DFT results

Q: What does PBE0-D3(BJ) on r²SCAN+rVV10 geometries give for the reaction Al-O + HF → Al-F + H-O of one molecule with one Al-O bond in amorphous Al2SiO5 (at one 1.72 Å bond picked for a low transition state, with the attacked Al bonded to 4 O, and the leaving O to 1 Si and 1 Al at an angle of 121° to the bond) (remark: a learned potential made the glass; the attacked bond doesn't fully break)?
A: The computed zone-center band gap of the transition-state supercell is 6.52 eV and the computed Γ-point electronic gap of the cell in the reaction's final state is 6.21 eV.